Computed values

Calculations on Ge on Hf's site near the interface of monoclinic HfO2(001) on amorphous SiO2 (distance from interface 2 into m-HfO2: 0.5 Å, site bonded to 7 oxygen atoms) with TASK (remark: one site in one model; involves a charge at which the stack's own anions bond to each other; the same calculation in HSE06 missed its lab check) yield a trap energy above the monoclinic HfO2 valence band, +2/0 transition of 0.35 eV.